Computed values

formula, case, method, remark, result
lacunar spinel GaTa4Se8, r²SCAN geometry, r²SCAN + spin-orbit coupling + Boltzmann transport with a constant relaxation time, the same calculation in r2SCAN missed its lab check on Hall coefficients for a constant mean free path, ordinary low-field Hall coefficient RH at 295 K (negative for electrons) -34.1 ×10⁻¹⁰ m³/C
"TS1 (In(OH)2(H2O)-OIn(OH)2(H2O) + HBr, In–O cleavage, In2O3 cluster model, aq.)", "3 further explicit waters, etchant at 1 mol/L, its parts already together, a path on which the metal first binds the new group; at this point: In-Br forms", B3LYP-D4/C-PCM, -, In(central)–O(leaving) bond length 2.145 Å; abs(ν_imag) 47 cm^-1; internuclear distance of the nascent In–Br bond 3.502 Å; ∠(incoming group···central atom–leaving group) 68 deg
zero-bias MIM junction of FE Hf0.5Zr0.5O2(111) (Pca2_1) with Ru(0001) on both sides, "6 cation planes thick, ordered alloy, hcp Ru strained to fit the film, abrupt single-domain model, polarization counted from cubic fluorite, with 1/4 O removed for each outermost cation at its top interface, polarized toward the top interface, at the interface that the polarization points away from", r²SCAN+rVV10, not checked against measurements, density of atomic contacts across the interface between film-side O and electrode-side Ru 11.0 per nm²; shortest O(film)–Ru(electrode) distance 1.98 Å; average O(film)–Ru(electrode) bond length 2.18 Å; density of atomic contacts across the interface between film-side Zr and electrode-side Ru 17.7 per nm²; shortest Zr(film)–Ru(electrode) distance 2.95 Å; average Zr(film)–Ru(electrode) bond length 3.43 Å
the reaction Mo(NH2)Cl5* → Mo(NH2)Cl4* + Cl* on Mo/N-terminated β-Mo2N(001), -, optB88-vdW//rev-vdW-DF2, the same calculation in rev-vdW-DF2 missed its lab check, reaction barrier measured from the adsorbed reactant 0.23 eV